Simulation summary

Q: What does r2SCAN with semicore states give for an O atom (bonded to 1 In, 2 Ga and 1 Zn at 1.85 to 2.40 Å) in amorphous InGaZnO4 (defect-free, quenched sample 1) (remark: such values missed their lab check; a learned potential made the glass)?
A: The quadrupole coupling C_Q of ¹⁷O is 3.99 MHz.

Q: What does optB88-vdW//rev-vdW-DF2 give for the reaction N2* → 2 N* on Si-terminated ZrSi2(021) (axes c < a < b) (remark: the same calculation in rev-vdW-DF2 missed its lab check)?
A: The activation barrier from the adsorbed reactant is 0.93 eV and the energy of the transition state relative to the gas-phase reactant is 0.55 eV.

Task: estimate the harmonic transition-state theory on optB88-vdW//rev-vdW-DF2 result for CH2NHC* → CH2NC* + H* on the Si-terminated CoSi2(111) surface (remark: the same calculation in rev-vdW-DF2 missed its lab check on barriers).
Answer: log10 of the forward rate constant in s⁻¹ (200 °C) 0.5, log10 of the forward rate constant in s⁻¹ (300 °C) 2.7, log10 of the forward rate constant in s⁻¹ (400 °C) 4.3 and log10 of the backward rate constant in s⁻¹ (300 °C, per site at unit coverages) 4.2

Q: What does rev-vdW-DF2 give for adsorbed AlI on Al/Ni-terminated NiAl(110)?
A: The zero-point energy change on adsorption is 0.04 eV, the net Bader charge on the adsorbate is 0.65 e, the work function change on adsorption (one adsorbate per 0.94 nm²) is 0.11 eV and the highest harmonic wavenumber of the adsorbate is 438 cm-1.

Task: estimate the RPBE ΔSCF on r2SCAN+rVV10 geometries result for an O atom (in O2; bonded to O, and to 2 Ru of the surface) of reacted O3 (split into O (on Ru) and O2 (on Ru)) on 0.25 ML O(hcp)/Ru(0001)-(2×2) (surface coverage 0.99 nm⁻²) (remark: other products may be lower).
Answer: core-level O 1s binding energy (from the Fermi level, calibrated to one measured line) 531.29 eV

Q: What does DFT (r2SCAN) give for HfO2, o-phase, Pbca, antipolar (on a (011) polar-phase template at +2% epitaxial strain, each phase in its own minimum-energy orientation) (remark: not checked against measurements)?
A: The shortest edge of the pseudocubic cell is 5.009 Å, the middle edge of the pseudocubic cell is 5.081 Å and the longest edge of the pseudocubic cell is 5.352 Å.

Q: What does PBE0-D3(BJ) on r2SCAN+rVV10 geometries give for the reaction Si-H + H2O → Si-OH + H2 of one molecule with one Si-H bond in hydrogenated a-SiCN containing 39 atom % H (Si36N22C28H54 supercell) (one representative bond, length 1.49 Å, reacting Si center with 1 H and 3 C neighbors, departing H with 1 Si) (remark: the same calculation in r2SCAN+rVV10 missed its lab check on reaction energies; the glass is a bond-switching model)?
A: The reaction energy (from the free gas and the empty glass, with the by-product removed to the gas, negative if favourable) is -0.89 eV.

Q: What does transition-state theory on optB88-vdW//r2SCAN+rVV10 give for the reaction MoO2Cl2 → MoOCl2* + O* at a full inhibitor layer of acetylacetone (enol) (bound by Hacac → C5H7O2* + ½ H2; 2.7 per nm²) on W (110), bare (cell footprint 1.48 nm², gas pressure set to 10 Pa) (remark: not checked against measurements; from a constrained structure, not a true saddle; the rate leaves out the wait in a deeper state, so may be far too fast; the top may be a constrained point on the way into the layer; with estimated vibrations)?
A: The log10 of the net rate per site in s⁻¹, ignoring competing reactions (250 °C) is 0.0, the log10 of the net rate per site in s⁻¹, ignoring competing reactions (400 °C) is -0.1 and the log10 of the net rate per site in s⁻¹, ignoring competing reactions (550 °C) is -0.2.

Q: What does DFT (r2SCAN) give for one N atom replacing one O atom in amorphous In-Ga-Zn oxide (In:Ga:Zn atomic ratio 1:3:2) (for EF at the conduction band minimum and ½N2 and ½O2 reservoirs, at the oxygen site formerly bound to gallium at 1.84 and 1.85 Å and zinc at 1.99 Å) (remark: a learned potential made the glass; not checked against measurements, and a related check on crystals missed; one site in one model)?
A: The formation energy (charge +1) is 5.52 eV and the formation energy (charge -1) is 3.77 eV.

Q: What does rev-vdW-DF2 on r2SCAN+rVV10 geometries give for one Co atom on free-standing monolayer 1H-WS2 with one S vacancy in the upper face (remark: not checked against measurements)?
A: The barrier to pass through the sheet from where it lands (from above) is 3.80 eV and the barrier to pass through the sheet from where it lands (from below) is 2.51 eV.

Q: What does ωB97M-V//r2SCAN+rVV10 give for MeNH2 adsorbed on amorphous SiO2 with 4.1 OH per nm² (molecularly adsorbed at 0.69 per nm²) (remark: the same calculation in r2SCAN+rVV10 missed its lab check; one small patch, and a learned potential made the glass; the surface is metastable, as it has a lower form)?
A: The adsorption energy (negative if bound) is -0.89 eV.

Task: estimate the DFT (r2SCAN) result for an O atom (bonded to 4 In; 2.59 Å from the defect) at interstitial H (charge -1; as H on metal; nearest metals In at 1.8 Å, In at 2.0 Å, In at 2.5 Å, In at 3.3 Å and In at 3.7 Å) in amorphous-phase In2O3 (remark: such values missed their lab check; a learned potential made the glass; usually not the lowest form at this charge).
Answer: quadrupole coupling C_Q of ¹⁷O -2.13 MHz and field-gradient asymmetry η 0.27

Q: What does PBEsol ΔSCF on r2SCAN geometries give for the lithium interstitial (Li_i) in GaAs (charge +1, atom: Ga with 4 As at 2.44 to 2.50 Å and 1 Li at 2.89 Å, 2.9 Å from the defect) (remark: such values missed their lab check, which had only other elements; one k-point can split like atoms by about 0.3 eV)?
A: The core-level Ga 2p binding-energy shift (relative to the perfect crystal) is 0.30 eV.

Q: What does HSE06 on r2SCAN geometries give for an O atom (bonded to 3 Ga; 2.87 Å from the defect) at interstitial H (charge +1; as a hydroxyl; nearest metals Ga at 2.3 Å, Ga at 2.6 Å, Ga at 2.6 Å, Ga at 2.7 Å and Ga at 2.9 Å) in a-In-Ga-O (cation ratio In:Ga = 1:5) (remark: such values missed their lab check; a learned potential made the glass)?
A: The quadrupole coupling C_Q of ¹⁷O is 3.52 MHz.

Task: estimate the DFT (PBEsol) result for In at the coincidence interface of Mo(001) with TiN(001) (one solute atom per 0.79 nm², matched at 8:9 surface cells, rotated by 45°, TiN strained by -0.7% and -0.7%) (remark: the same calculation in r2SCAN missed its lab check; an idealized interface, with no sites tried inside the TiN).
Answer: Rice-Wang change in the work of separation per solute atom (negative if embrittling) (solute on the TiN fracture surface) 1.29 eV

Task: estimate the RPBE//rev-vdW-DF2 result for the elementary step CH3CH2CH2C* → CH3CH2CHC* + H* at the Co/Si-terminated (100) surface of CoSi.
Answer: activation barrier from the adsorbed reactant 0.59 eV